(100)-oriented CoO with a clean surface, reaction CoCl2(py)2* + 2 H* (on O) → Co vacancy holding 2 H + CoCl2(py)2(g) (py = pyridine) at a top Co atom (originally bonded to 5 O), surface unit cell of 1.42 nm² by rev-vdW-DF2//r2SCAN+rVV10 (remark: not checked against measurements; a state may be metastable; a structure isn't fully relaxed; its electronic state is in doubt) => energy required for desorption of the etch product 2.14 eV
fivefold site on the (01-12) surface of GaF3, reaction Ga(acnac)2* + F* → Ga vacancy + GaF(acnac)2(g) (acnac = 4-iminopent-2-en-2-olate) at a top Ga atom (originally bonded to 5 F), surface unit cell of 2.01 nm² by HSE06-D3(BJ)//r2SCAN+rVV10 (remark: not checked against measurements; a state may be metastable) => energy required for desorption of the etch product 3.78 eV
HfF4(-111), reaction Hf(OCH3)2* + 2 F* → Hf vacancy + HfF2(OCH3)2(g) at a top Hf atom (originally bonded to 6 F), 1.78 nm² cell by r2SCAN+rVV10 (remark: not checked against measurements; a state may be metastable) => energy required for desorption of the etch product 3.48 eV
clean In2O3(111) slab with the bixbyite structure, reaction InCl3(PEt3)2* + 3 H* (on O) → In vacancy holding 3 H + InCl3(PEt3)2(g) at a top In atom (originally bonded to 5 O), surface unit cell of 1.78 nm² by RPBE//r2SCAN+rVV10 (remark: not checked against measurements; a state may be metastable) => energy required for desorption of the etch product -0.38 eV
sixfold-coordinated site on the α-AlF3 (01-12) surface, reaction Al(CH3COO)3* → Al vacancy + Al(CH3COO)3(g) at a top Al atom (originally bonded to 6 F), surface unit cell of 1.92 nm² by RPBE//r2SCAN+rVV10 (remark: not checked against measurements; a state may be metastable) => energy required for desorption of the etch product 2.54 eV
clean β-Ga2O3(010) surface, reaction GaCl3(N2H4)* + 3 H* (on O) → Ga vacancy holding 3 H + GaCl3(N2H4)(g) at a top Ga atom (originally bonded to 3 O), surface unit cell of 1.37 nm² by r2SCAN+rVV10 (remark: not checked against measurements; a state may be metastable; the surface is metastable, as it has a lower form) => energy required for desorption of the etch product 3.92 eV
fluorinated monoclinic ZrO2(-111), with 18.0 F per nm², reaction Zr(acnac)2* + 2 F* → Zr vacancy + ZrF2(acnac)2(g) (acnac = 4-iminopent-2-en-2-olate) at a top Zr atom (originally bonded to 6 F; already out on the surface, 6.4 Å from its lattice site), in a rebuilt form of the surface, 1.33 nm² cell by ωB97M-V//r2SCAN+rVV10 (remark: not checked against measurements; includes a rearrangement of the surface; the surface has many rebuilt forms, and lower ones may exist; the surface is metastable, as it has a lower form) => energy required for desorption of the etch product 4.14 eV
CoCl2(10-14) with a single extra CoCl2 formula unit, reaction Co(hfac)* + Cl* → CoCl(hfac)(g) at the added Co atom (originally bonded to 4 Cl), surface unit cell of 1.49 nm² by r2SCAN+rVV10 (remark: not checked against measurements) => energy required for desorption of the etch product 1.76 eV
NiCl2(10-14) with a single extra NiCl2 formula unit, reaction Ni(PEt3)2* + 2 Cl* → NiCl2(PEt3)2(g) at the added Ni atom (originally bonded to 4 Cl), surface unit cell of 1.44 nm² by r2SCAN+rVV10 (remark: not checked against measurements; another spin state is close in energy) => energy required for desorption of the etch product 1.94 eV
(100) surface of LiF, reaction Li(OiPr)* → Li vacancy + Li(OiPr)(g) at a top Li atom (originally bonded to 5 F), surface unit cell of 1.18 nm² by HSE06-D3(BJ)//r2SCAN+rVV10 (remark: not checked against measurements) => energy required for desorption of the etch product 4.11 eV
fluorinated rutile SnO2 (110) facet with 9.3 × 10¹⁴ F atoms/cm², reaction Sn(NMe3)* + 4 F* → Sn vacancy + SnF4(NMe3)(g) at a top Sn atom (originally bonded to 5 O and 1 F), surface unit cell of 1.29 nm² by rev-vdW-DF2//r2SCAN+rVV10 (remark: not checked against measurements; a state may be metastable; sensitive to the slab's thickness) => energy required for desorption of the etch product 3.54 eV
β-ZrF4(100) surface, reaction Zr(en)* + 4 F* → Zr vacancy + ZrF4(en)(g) (en = ethylenediamine) at a top Zr atom (originally bonded to 6 F), surface unit cell of 1.54 nm² by r2SCAN+rVV10 (remark: not checked against measurements) => energy required for desorption of the etch product 4.36 eV